DFT results

Cs6PdAu2 (space group P-31m, trigonal) by r2SCAN+rVV10 → computed band-gap energy 0.00 eV
V Σ3(112) grain boundary co-doped with B and C by our DFT code (PBE) → grain boundary formation energy -0.849 J m⁻², grain-boundary segregation energy E_seg -0.682 eV per solute, embrittling energy 0.214 eV per solute
La2RuSiAs (space group P4/nmm, tetragonal) by DFT-r2SCAN → average volume per atom 25.5 Å3/atom
Cd3Br2 (space group P-3m1), (01-11) surface by r2SCAN+rVV10 → ionization potential (IP) 5.39 eV
Cu2O, doped with 10^18.5 cm⁻³ Li, grown at 600 °C with anion share 1 by HSE06 defect energies with PBEsol corrections (remark: an upper limit) → log10 of the compensating charge concentration in cm⁻³ 12
LaBN2 (space group R-3m, rhombohedral) by r2SCAN+rVV10 → computed direct gap Eg^dir 3.52 eV
C-doped InAs–47% GaAs (doping level 10^16.1 cm⁻³) annealed at 400 °C after growth at 650 °C in 10^−1 bar of hydrogen at anion share 0.2 by VASP (PBEsol) → common logarithm of the number of holes per cubic centimeter 18.05, log10 of the compensating charge concentration in cm⁻³ 12.97, base-10 logarithm of the equilibrium solubility in cm⁻³ 10.01, thermodynamic supersaturation 1.12 eV
SiH3(NH2) reacting at 100°C by B3LYP-D3(BJ) → energy of the transition state on the oxide 0.55 eV, reaction energy E_rxn on the oxide substrate -0.70 eV